- Janus PtSSe (P3m1), sheet, 4 layers: r2SCAN (remark: doubtful) work function 5.71 eV
- tetragonal As2BaFe2 (I4/mmm), (101) surface, 3.8 Å thick layer: PBE (remark: doubtful) surface energy 1.09 J/m2
- BeBr2 (P3_121), B-for-Be substitution (BBe), 1/9 substitution: MACE-MPA-0+D3(BJ) (machine-learned potential) substitution energy 3.17 eV
- MoNb2W2 (Cm): LDA density of states within about 0.4 eV of the Fermi level 0.559 states/eV per atom
- SnSiO4 (P21), N substituting for O (site 1 of 4), 1 in 16: BLYP (remark: doubtful: it includes the strain energy of another functional's geometry) substitution energy 4.26 eV
- Ge2Si6Ta2VW (I4mm): revTPSS density of states within about 0.4 eV of the Fermi level 0.289 states/eV per atom
- Al2As3Ga (I-4m2): PBE calculated smallest direct gap 1.259 eV
- ordered Sn0.5Ge0.5S (Cm), (010) surface, 7.7 Å thick layer: PET-OMat-S (machine-learned potential) surface energy 0.13 J/m2
- Ge7Si3 (Cm), neutral Ge-on-Si antisite (site 3 of 3), 30-atom cell: HSE06@PBE calculated widest gap near the Fermi level 0.978 eV, calculated gap between filled and empty levels 0.978 eV
- Nb3Ga2 (P4/mbm): r2SCAN density of states within about 0.4 eV of the Fermi level 0.396 states/eV per atom
- MoSeTe3W (P3m1): r2SCAN+rVV10 energy of formation -0.30 eV/atom
- CdHg2Te3, (010) surface slab, around 14 Å thick, {110} surface in the parent cubic setting, substitutional Se on the outermost Te sites: HSE06 ionization energy 5.64 eV